[r²SCAN+U] Cu2NiO4 in C2/c: electric field gradient Vzz at Ni = -1.02 ×10²¹ V/m², EFG asymmetry parameter η at the Ni site = 0.60, Ni quadrupolar coupling constant CQ (absolute value) = 3.98 MHz, frequency of the uppermost Ni NQR line = 2.11 MHz
[r²SCAN+rVV10] Cu2Au2Se7 in P-1: electric field gradient Vzz at Cu = 8.61 ×10²¹ V/m², EFG asymmetry parameter η at the Cu site = 0.09, Cu quadrupolar coupling constant CQ (absolute value) = 45.8 MHz, frequency of the uppermost Cu NQR line = 22.9 MHz
[r²SCAN+rVV10] CaLa2ZnN in P4/mmm: electric field gradient Vzz at N = 1.50 ×10²¹ V/m², EFG asymmetry parameter η at the N site = 0.00, N quadrupolar coupling constant CQ (absolute value) = 0.743 MHz, frequency of the uppermost N NQR line = 0.557 MHz
[r²SCAN] NaLa4AuO8 in Cmmm: electric field gradient Vzz at Na = 4.05 ×10²¹ V/m², EFG asymmetry parameter η at the Na site = 0.01, Na quadrupolar coupling constant CQ (absolute value) = 10.2 MHz, frequency of the uppermost Na NQR line = 5.10 MHz
[r²SCAN] La3NiPd2Sn3 in P-62m: electric field gradient Vzz at La = -2.71 ×10²¹ V/m², EFG asymmetry parameter η at the La site = 0.66, La quadrupolar coupling constant CQ (absolute value) = 13.5 MHz, frequency of the uppermost La NQR line = 2.76 MHz, electric field gradient Vzz at Ni = 3.08 ×10²¹ V/m², EFG asymmetry parameter η at the Ni site = 0.00
[r²SCAN] La2RhCu in Amm2: electric field gradient Vzz at Rh = -7.75 ×10²¹ V/m², EFG asymmetry parameter η at the Rh site = 0.17, electric field gradient Vzz at Cu = -3.89 ×10²¹ V/m², EFG asymmetry parameter η at the Cu site = 0.51, Cu quadrupolar coupling constant CQ (absolute value) = 20.7 MHz, frequency of the uppermost Cu NQR line = 10.8 MHz
[r²SCAN] V2RhPtH in P4/mmm: electric field gradient Vzz at H = -0.32 ×10²¹ V/m², EFG asymmetry parameter η at the H site = 0.00, H quadrupolar coupling constant CQ (absolute value) = 0.022 MHz, frequency of the uppermost H NQR line = 0.016 MHz
[r²SCAN+rVV10] Cs2NaInBi2 in Ibam: electric field gradient Vzz at Cs = -3.58 ×10²¹ V/m², EFG asymmetry parameter η at the Cs site = 0.10, Cs quadrupolar coupling constant CQ (absolute value) = 0.297 MHz, frequency of the uppermost Cs NQR line = 0.064 MHz, electric field gradient Vzz at Na = 0.69 ×10²¹ V/m², EFG asymmetry parameter η at the Na site = 0.23
[r²SCAN+rVV10] Rb2ScPuSe4 in P2/m: electric field gradient Vzz at Sc = 0.87 ×10²¹ V/m², EFG asymmetry parameter η at the Sc site = 0.53, Sc quadrupolar coupling constant CQ (absolute value) = 4.62 MHz, frequency of the uppermost Sc NQR line = 0.961 MHz
[r²SCAN] Mg2RhAg in P4/mmm: electric field gradient Vzz at Mg = 0.32 ×10²¹ V/m², EFG asymmetry parameter η at the Mg site = 0.00, Mg quadrupolar coupling constant CQ (absolute value) = 1.55 MHz, frequency of the uppermost Mg NQR line = 0.466 MHz, electric field gradient Vzz at Rh = 4.11 ×10²¹ V/m², EFG asymmetry parameter η at the Rh site = 0.00
[r²SCAN] YMg14Ti in Pm: electric field gradient Vzz at Y = -1.97 ×10²¹ V/m², EFG asymmetry parameter η at the Y site = 0.07, electric field gradient Vzz at Ti = 1.75 ×10²¹ V/m², EFG asymmetry parameter η at the Ti site = 0.92, Ti quadrupolar coupling constant CQ (absolute value) = 10.5 MHz, frequency of the uppermost Ti NQR line = 2.04 MHz
[r²SCAN+rVV10] C24H44N2O4 in P-1: electric field gradient Vzz at N = -9.15 ×10²¹ V/m², EFG asymmetry parameter η at the N site = 0.46, N quadrupolar coupling constant CQ (absolute value) = 4.52 MHz, frequency of the uppermost N NQR line = 3.91 MHz
[r²SCAN] Zr4InC2Te in P-6m2: electric field gradient Vzz at In = -27.9 ×10²¹ V/m², EFG asymmetry parameter η at the In site = 0.00, In quadrupolar coupling constant CQ (absolute value) = 520 MHz, frequency of the uppermost In NQR line = 86.7 MHz, electric field gradient Vzz at C = 0.17 ×10²¹ V/m², EFG asymmetry parameter η at the C site = 0.00
[r²SCAN] Sc6Sn2C in Fm-3m: electric field gradient Vzz at Sc = -7.02 ×10²¹ V/m², EFG asymmetry parameter η at the Sc site = 0.00, Sc quadrupolar coupling constant CQ (absolute value) = 37.4 MHz, frequency of the uppermost Sc NQR line = 8.00 MHz, electric field gradient Vzz at Sn = 0.00 ×10²¹ V/m², electric field gradient Vzz at C = 0.00 ×10²¹ V/m²
[r²SCAN] Y3MgNi14 in R3m: electric field gradient Vzz at Mg = 0.48 ×10²¹ V/m², EFG asymmetry parameter η at the Mg site = 0.00, Mg quadrupolar coupling constant CQ (absolute value) = 2.32 MHz, frequency of the uppermost Mg NQR line = 0.696 MHz
[r²SCAN] BaAg6Sn2 in P4/mmm: electric field gradient Vzz at Ba = 1.80 ×10²¹ V/m², EFG asymmetry parameter η at the Ba site = 0.00, Ba quadrupolar coupling constant CQ (absolute value) = 10.2 MHz, frequency of the uppermost Ba NQR line = 5.12 MHz, electric field gradient Vzz at Sn = 11.7 ×10²¹ V/m², EFG asymmetry parameter η at the Sn site = 0.00